Computed values

When Cd2Mn2SSe3 (P1) (+1.2% uniaxial strain along [001]) is calculated with DFT-r2SCAN, the average electron effective mass is 0.20 m₀.

When HfZr2PtS8 (P2/m) is calculated with r2SCAN+D3(BJ), the hole effective mass (harmonic mean over directions) is 0.865 m₀.

We ran CHGNet 0.3.0 (machine-learned potential) on Ta<sub>4</sub>InGa (C2/m) (-1% biaxial strain in the (001) plane) and found that its mean atomic volume is 18.2 A^3/atom.

When Ca<sub>8</sub>Zn<sub>6</sub>CdSn (Cmmm) is calculated with DFT-r2SCAN, the mean atomic volume is 25.4 A^3/atom.

We ran DFT-r2SCAN on TlYbS2 (P63/mmc) (remark: 4f levels left out) and found that its hole effective mass (harmonic mean over directions) is 0.360 m₀, its Voigt–Reuss–Hill shear modulus is 28.92 GPa, its Young's modulus E in the Hill approximation is 73.33 GPa, its c<sub>11</sub> is 94.99 GPa and its c<sub>12</sub> is 31.54 GPa.

We ran WC on TaMnPd<sub>2</sub> (I4/mmm) (remark: not the ground state) and found that its density of states within about 0.2 eV of the Fermi energy is 0.647 states/eV per atom, its mean magnitude of the group velocity on the Fermi surface is 4.339 10⁵ m/s, its DOS spin polarization near E<sub>F</sub> is -43.88 % and its largest on-site spin moment is 2.749 μ_B.

We ran DFT-r2SCAN on TlNa<sub>2</sub>AgO<sub>2</sub> (I4/mmm) and found that its enthalpy of formation is -0.93 eV atom⁻¹.

When Zr<sub>4</sub>TaN<sub>4</sub> (I4/m) (+1% biaxial strain in the (001) plane) is calculated with vdW-DF-cx, the density of states within about 0.2 eV of the Fermi energy is 0.342 states/eV per atom.